DFT results

According to r2SCAN on r2SCAN+rVV10 geometries, a surface Hf atom (bonded to 6 O, and to N of the adsorbate; 1.1 Å below the adsorbate-free surface's top heavy atom) beside the adsorbed product of the step O-Hf(C5H5)(NMe2)2* + H2O → O-Hf(C5H5)(NMe2)(OH)* + HNMe2 (earlier: HfCp(NMe2)3 binds at O-H and loses NMe2 as HNMe2) on hydroxylated monoclinic HfO2(001), with 7.6 bridging OH per nm² (coverage 0.95 per nm²) (remark: the product may have lower forms) has a Bader effective charge of hafnium in the ground state of 2.61 e and a net Bader charge of the core-ionized hafnium atom, core-hole charge included of 2.72 e.